Computed values

At the DFT (r2SCAN) level, PbGe₄Se₃Te₂ [R3m, No. 160] (+1.2% equibiaxial strain in (0001)) shows a lattice constant a of 4.157 Å, a c of 53.68 Å, a density of 6.139 g/cm^3, a mean nearest-neighbor separation of 2.786 Å, a min. Ge–1NN distance of 2.702 Å and a distance from germanium to the furthest atom in its first coordination sphere of 3.238 Å.
According to PET-OMat-S (machine-learned potential), Zn₂HgTe₃ [Imm2, No. 44] has a lowest zone-center optical phonon frequency (negative if imaginary) of 30.87 cm-1.
According to LAK, NbCrP [Pnma, No. 62] has a net magnetic moment μ of 0.6 μB/atom.
In the lab, InN (P63mc) shows a band gap of 0.7 eV (300 K, direct). According to DFT (r2SCAN), wurtzite InN [P6₃mc, No. 186] (remark: doubtful: so small a gap may close between the k-points) has a computed energy gap of 0.1 eV.
At the DFT (PBEsol) level, WMo₂ [Fmmm, No. 69] (strained +2.4% in shear between [100] and [001]) shows a mean nearest-neighbor separation of 2.684 Å, a min. W–1NN distance of 2.692 Å and a distance from tungsten to the furthest atom in its first coordination sphere of 2.752 Å.
According to DFT (PBEsol), a 2D sheet of GeSnS₂Se₂ (biaxial strain ε_∥ = -1.2%) has an electron affinity χ of 5.5 eV.
At the PET-OMat-S (machine-learned potential) level, BaMg₂Sb₂ [Cmc2₁, No. 36] shows an E_form of -0.7 eV/atom.
At the DFT (PBEsol) level, ScCu₂InO₄ [P3̄m1, No. 164] (remark: without LO-TO splitting) shows a highest optical phonon frequency at Γ of 730 cm-1.
According to MACE-MPA-0 (machine-learned potential), MnFe₂ [P3̄m1, No. 164] (-0.75% equibiaxial strain in (0001)) has an average volume per atom of 11 Å³/atom.
According to DFT (PBEsol), Sn3Si3C2 [P3m1] has an E_form of 0.2 eV/atom.
According to GW (G0W0 from PBEsol), TiGeO₄ [Cmmm, No. 65] has a computed energy gap of 3.0 eV.
According to GFN1-xTB (tight binding), Mo₃NbS₈ [Pmm2, No. 25] has an average DOS within approximately ±0.4 eV of the Fermi level of 0.309 states/eV per atom.
According to MACE-MPA-0 (machine-learned potential), GaTaO4 [Pmc21] (remark: without LO-TO splitting) has a highest optical phonon frequency at Γ of 756 cm-1.
According to r2SCAN+SOC, Rb [Im3̄m, No. 229] has an average DOS within approximately ±0.2 eV of the Fermi level of 0.823 states/eV per atom and an average v_F of 8.241 10⁵ m/s.
According to vdW-DF, Ba₃WS₆ [Fm3̄m, No. 225] has a computed energy gap of 0.2 eV.
At the PBE+U level, KCrVO₅ [Pmn2₁, No. 31] shows a maximum local spin moment of 2.060 Bohr magnetons.
At the DFT (PBEsol) level, SrGa2As2 [P21/c] (-2% biaxial strain in the (001) plane) shows a distance from strontium to the furthest atom in its first coordination sphere of 3.930 Å and a relative change in the (001) interplanar spacing of 1.746 %.
At the WC level, HfGeN₂ [C2/m, No. 12] (remark: doubtful: it includes the strain energy of another functional's geometry) shows an E_form of -1.0 eV/atom.
At the PET-OMat-S (machine-learned potential) level, SnIn₂Se₄ [I4̄m2, No. 119] (remark: without LO-TO splitting) shows a highest optical phonon frequency at Γ of 206 cm-1.
According to rev-vdW-DF2, Ge₂Al₂Te₅ [P3̄m1, No. 164] has an average volume per atom of 27 Å³/atom.
According to r2SCAN+D3(BJ), In₃AlGa₂P₃As₃ [P31m, No. 157] (+1% (0001) biaxial strain, out-of-plane dimension fixed) has a computed E_g^dir of 0.262 eV.
At the DFT (PBEsol) level, NbW [Cmmm, No. 65] shows an average volume per atom of 16 Å³/atom.
At the PW91 level, WCo₂ [P3̄m1, No. 164] (remark: doubtful) shows a net magnetic moment μ of 0.2 μB/atom.
According to revPBE, TiP2S6 [Fdd2] has a computed energy gap of 1.4 eV.